Simulation summary

PBEsol ΔSCF on r2SCAN geometries predicts that the vacancy–aluminum complex (VC–AlSi) in 4H-silicon carbide (4H polytype, charge -1, on the C site with 4 Si at 1.88 to 1.90 Å and the Si site with 4 C at 1.88 to 1.89 Å, atom: Si with 3 C at 1.88 to 1.94 Å, 1.9 Å from the defect) (remark: such values missed their lab check; the ground state's spin is unsure; the frozen core may make Si's shifts 10 to 20% too large) has a Si 2p core-level shift relative to the same site in the perfect crystal of -1.33 eV and a Si 2p BE shift referenced to the mean over Si sites in the pristine host of -1.31 eV. ωB97M-V/C-PCM//B3LYP-D4 predicts that Si-Br acid hydrolysis of Si(SiH3)3-Br with H3O⁺ (halogen-etched Si cluster model, aqueous) (4 further explicit waters, etchant at 1 mol/L, associative path) (remark: this method missed its lab check; probably too high, as the hydronium must stay beside the bond) has a ΔG of the reactant complex vs. separated reactants (25 °C) of 39.7 kJ mol⁻¹, a ΔG(separated reactants → intermediate adduct) at 25 °C of 48.3 kJ mol⁻¹ and a Gibbs energy ΔG of the post-reactive complex relative to the reactants at infinite separation (25 °C) of 64.0 kJ mol⁻¹. PBEsol on r2SCAN+rVV10 geometries gives a shorted capacitor of polar (Pca21) ZrO2 (001) between Mo(110) electrodes (8 cation planes thick, bcc Mo strained to fit the film, abrupt single-domain model, polarization counted from cubic fluorite, with 1/2 F added for each outermost cation at its top interface, polarized away from the top interface) (remark: not checked against measurements) an E⊥ in the film (normal to the film plane, negative if opposing P) of -0.2 MV/cm. HSE06 hybrid DFT gives the lutetium–fluorine complex (LuHf–FO) in monoclinic hafnium oxide (charge +1, spin 1/2, on the O site with 3 Hf at a mean 2.08 Å, about C1 symmetry) a sum of F atomic spin populations of 0.00 electrons, a sum of Hf atomic spin populations of -0.04 electrons, a sum of Lu atomic spin populations of 0.00 electrons and a sum of O atomic spin populations of 1.03 electrons. PBEsol on r2SCAN geometries predicts that Ga_Hf substitutional defect in amorphous Hf41Si11N48 (mean over sites) (remark: not checked against measurements; a learned potential made the glass; some hops end in hardly any well; sites were chosen for an easy hop of the host's atom) has a migration energy for exchange with a neighbouring Hf vacancy of 0.48 eV. rev-vdW-DF2 predicts that an ordered monolayer of the phosphonic acid C18H39O3P (R-PO(OH)2 → RPO3H* + ½ H2, R = octadecyl) on Rh(111) (clean surface) (4.02 molecules per nm², 1 per cell) (remark: this kind of calculation missed its lab check; such tilts were far too large) has an inclination of the molecular tails to the surface normal of 46 °. DFT (PBEsol) predicts that the band of the antisymmetric Si-C stretch of CH3 bonded to Si (mixed with the rock of CH3 bonded to Si; one mode per cell) at the reacting site after the step SiMe3(NMe2) → SiMe3* + NMe2* on Ga2O3(010) (β phase, clean surface) (1.4 nm² cell) (remark: not checked against measurements; the product may have lower forms) has an infrared intensity I⊥ (per cell, field perpendicular to the surface plane) of 0.0 km/mol. r2SCAN+rVV10 predicts that the etch step H(g) → H (on the site's neighbour Si), with the surface's Ge-Si parted (the first reaction of H• near the Si-Si back bond of (*GeH)(*Si)2SiH) on Si0.5Ge0.5(100)(2×1) with two H per dimer (one on each atom) (near the site: one Si that starts bonded to Si at 2.35, Ge at 2.38, Ge at 2.40 and Ge at 2.41 Å, 1.22 nm² cell) (remark: not checked against measurements; one random arrangement of the alloy) has a reaction energy from separated reactants to product of -1.19 eV. rev-vdW-DF2 gives N migration (inward) at ScSi(010) (Sc termination) (axes c < a < b, the most weakly bound atom of an adsorbed layer of 5.2 N atoms/nm² (3 per cell), with the others left on the surface, from its most stable site on the surface to that up to 2.15 Å deep) (remark: not checked against measurements; a lower route may have been missed) an overall activation energy (no ZPE) of 0.51 eV, a zero-point energy (ZPE) contribution to the activation barrier of 0 eV and a frequency factor at 300 °C of 5e+12 s⁻¹. r2SCAN meta-GGA predicts that one impact of a neutral 15 eV Ar atom on bare amorphous Al2O3 (incident along the normal, on a line that passes 0.79 Å from O 0.6 Å below the top and 0.88 Å from Al 1.2 Å below the top, slab at 0 K, at the moment of the greatest force on the projectile) (remark: not checked against measurements; one trajectory, not a mean; a learned potential made the glass) has an E_pot relative to the resting slab plus the isolated projectile of 8.93 eV. LAK ΔSCF on r2SCAN geometries predicts that a Ga atom (neighbours O at 1.85, 1.88, 1.92 and 2.19 Å; H at 1.61 Å; nearest metal Ga at 2.86 Å; 1.61 Å from the defect) at an O vacancy holding two H (charge 0; as two H on metals; the missing O was bonded to 2 Ga and 1 Zn; nearest metals Ga at 1.8 Å, Ga at 1.9 Å, Zn at 2.4 Å, Zn at 2.6 Å and Ga at 3.4 Å) in non-crystalline Ga-Zn oxide of metal composition Ga:Zn = 1:1 (remark: not checked against measurements; a learned potential made the glass; includes a lasting rearrangement of the glass) has a ΔEB(Ga 2p) with respect to the pristine-film Ga average of 0.06 eV. LC-ωPBE-D3(BJ)/SMD//B3LYP-D4 gives aqueous hydrolysis of the silicon–nitrogen bond by H2O in silicon nitride modeled as the SiF3-NHSiH3 cluster (2 further explicit waters, in pure water, an alternative to the lowest path found, associative path) (remark: this method missed its lab check; rough, as a constrained structure stands in for a saddle; ωB97M-V's Si-N barriers are far below those from measured etch rates) a Gibbs energy of activation at 25 °C taken as the largest increase from the reactants or any preceding minimum of 40.8 kJ mol⁻¹. harmonic transition-state theory on r2SCAN+rVV10//rev-vdW-DF2 gives the reaction Al(C2H5)3* + CuI* → Al(C2H5)3I* + Cu* on Al/Cu-terminated θ-CuAl2(101) (remark: the same calculation in rev-vdW-DF2 missed its lab check on barriers; only an estimate, as no saddle converged) a log10(kf/s⁻¹) at 200 °C, per site at unit coverages of -3.7, a log10(kf/s⁻¹) at 300 °C, per site at unit coverages of -1.0, a log10(kf/s⁻¹) at 400 °C, per site at unit coverages of 0.9 and a 300 °C reverse rate constant per site at unit coverages, log10(k/s⁻¹) of 3.2. HISS gives a Ga dangling bond (backed by three N) after Cl addition, near the SiO2/GaN(1-100) interface (0.6 Å into the GaN from interface 1) (remark: one site in one model; a metastable level in HSE06; a lower structure may be missing; the passivant also bonds to other atoms; its depth differs with its charge; the same calculation in HSE06 missed its lab check) a (+2/+1) charge transition level above the VBM of GaN of 0.64 eV. r2SCAN + Kubo-Greenwood on PBEsol geometries predicts that random substitution of iridium by tungsten in Ir (iridium) in Fm-3m (2.9 per 100 lattice sites, atoms at rest, averaged over directions) (remark: spin-orbit coupling, which is left out, would probably raise it) has a residual resistivity ρ0 of 6.3 uOhm cm and a concentration-normalised residual resistivity of the defects of 2.2 μΩ cm per % of sites. r2SCAN+rVV10 with HSE06 band edges gives a substitutional gold impurity at the gallium site (AuGa) in zincblende gallium antimonide in F-43m (in the growth that favours it most, with chemical potentials relative to the elements of -0.06 eV for Au and -0.37 eV for Ga) (remark: an unsure finite-size correction; not checked against measurements) a formation energy at the VBM for charge state 0 of 1.28 eV, a formation energy at the VBM for charge state -1 of 1.48 eV, a formation energy at the VBM for charge state -2 of 1.91 eV and a midgap formation energy of 1.03 eV.